Simulation summary

Within DD-PBE0 on HSE06 geometries, Ti on the Hf site paired with an interstitial H atom in ferroelectric orthorhombic HfO₂ (charge +2, spin 1/2, about C1 symmetry, nucleus: Hf with 7 O at 2.03 to 2.23 Å, 3.17 Å from the atom with the most spin) (remark: hardly checked against measurements for such a metal; the electron may be partly the host's own; the isotropic part lacks core polarization) is found to have an isotropic ¹⁷⁷Hf hyperfine coupling a of -6.17 MHz and an axial ¹⁷⁷Hf hyperfine coupling b (A∥ = a + 2b) of -0.17 MHz.
substitutional Mg at the Ti site 1.1 Å below the Si/Ti-terminated Ti₅Si₃(0001) surface was studied in BEEF-vdW on rescaled rev-vdW-DF2 geometries (remark: the same calculation in rev-vdW-DF2 missed its lab check on pure metals), where its substitution energy (Mg taken from solid Mg, Ti returned to solid Ti) equals 1.59 eV and its segregation energy (from the like site 3.8 Å deep, negative if this site is favored) equals -0.06 eV.